Calculated properties

Formula; Symmetry; System; Theory; Remark; Result
TaRu₄Au; F4̄3m, No. 216; -; MACE-MPA-0 (machine-learned potential); without LO-TO splitting; highest Γ-point phonon frequency 234 cm-1
Pd2FeCo; Imm2; on the lattice of Mn2FeCo; DFT-LDA; -; magnetic moment per atom 0.96 Bohr magnetons per atom